AlCoIrTi [F-43m], point defect Mn(Ir), site fraction 1/8 by DFT-r2SCAN (remark: doubtful) → substitution energy 2.1 eV
calcium metagermanate wollastonite [P-1], point defect Sc(Ca) (site 3 of 3), site fraction 1/6 by SevenNet-0 (machine-learned potential) → substitution energy -0.1 eV
CoHfRuSc [F-43m], point defect Ir(Co), site fraction 1/8 by SevenNet-l3i5 (machine-learned potential) → substitution energy -1.3 eV
PtSbTe [P213], point defect Cu(Pt), site fraction 1/8 by DFT-HSE06 → substitution energy 1.0 eV
Cu2In [Fd-3m], point defect Cd(In), site fraction 1/8 by DFT (LDA) (remark: doubtful: it includes the strain energy of another functional's geometry) → substitution energy 0.2 eV
Cu2La2O5 [Pbam], point defect Gd(La), site fraction 1/8 by DFT-r2SCAN (remark: doubtful: the cells may be in different spin or electronic states, so their differences needn't come from the stated change) → substitution energy 0.2 eV
AlB2-type magnesium diboride [P6/mmm], point defect Ti(Mg), site fraction 1/8 by PET-OMat-S (machine-learned potential) → substitution energy -2.2 eV
O4PtSn [P2/m], vanadium on the Sn site, site fraction 1/4 by SCAN+rVV10 (remark: doubtful: it includes the strain energy of another functional's geometry) → substitution energy -2.5 eV
AsGa2InP2 [P3m1], point defect C(As) (site 2 of 2), site fraction 1/6 by DFT-r2SCAN (remark: doubtful) → substitution energy 3.0 eV
Ge2Si5Sn5 [Pm], point defect Pb(Sn) (next to 1 Ge and 3 Sn), site fraction 1/10 by DFT-PBEsol → substitution energy 0.6 eV
Mo4Al3 [I4/mmm], Mn substituting for Mo (next to 6 Al and 8 Mo), 1 in 20 by DFT-r2SCAN → substitution energy 0.7 eV
CoRhV6 [Pm-3], point defect Ir(Co), site fraction 1/4 by r²SCAN+rVV10 → substitution energy -1.6 eV
AgF6Ru [P-31c], point defect Ir(Ru), site fraction 1/6 by r²SCAN+rVV10 → substitution energy 2.0 eV
BiCu2O4 [C2/c], point defect Pb(Bi), site fraction 1/4 by rev-vdW-DF2 (remark: doubtful: it includes the strain energy of another functional's geometry) → substitution energy 0.8 eV
Cu6NiRh [P4/mmm], point defect Fe(Cu) (next to 8 Cu and 4 Rh), site fraction 1/24 by DFT-r2SCAN → substitution energy -0.5 eV
Al2BaBi2O7 [R32], point defect As(Bi), site fraction 1/8 by PET-OMat-S (machine-learned potential) → substitution energy -0.7 eV
Al2MgSe4 [P-42m], point defect S(Se), site fraction 1/16 by DFT-HSE06 → substitution energy -0.3 eV
Ga3MgNi4 [R-3m], point defect Al(Ga) (8-fold site), site fraction 1/12 by DFT-r2SCAN → substitution energy -0.6 eV
rock-salt ZnO [Fm-3m], Se substituting for O, 1 in 27 by DFT-HSE06 → substitution energy 4.2 eV
AsCaCu [P31m], point defect Ni(Cu), site fraction 1/9 by DFT-PBEsol (remark: doubtful) → substitution energy 0.3 eV
Al2GaIn3N6 [C2], point defect Mg(Al), site fraction 1/8 by MACE-MPA-0 (machine-learned potential) → substitution energy 1.8 eV
CoO2Pt delafossite, point defect Te(Co), site fraction 1/7 by DFT-r2SCAN (remark: doubtful) → substitution energy 5.7 eV
IrO8V2W [Imm2], point defect Sc(V) (site 2 of 2), site fraction 1/6 by DFT-HSE06 → substitution energy -1.9 eV
Ba3Ga2Si2 [C2/m], In substituting for Si, 1 in 10 by PET-OMat-S (machine-learned potential) → substitution energy 0.2 eV